Crystal  Space group  Theory  Result
LaCdAsO  P4/nmm  r2SCAN with independent particles and r2SCAN's gap, where absorption reaches 1 per μm  photon energy at α = 1 × 10⁴ cm⁻¹ 1.66 eV
Cs₃Ge₂Br₉  P3m1  an independent-particle absorption spectrum (r2SCAN+rVV10, shifted to HSE06's gap)  birefringence Δn at 589 nm 0.254; real part of the complex refractive index at 589 nm 1.46; theoretical optical absorption edge minus bandgap 0.32 eV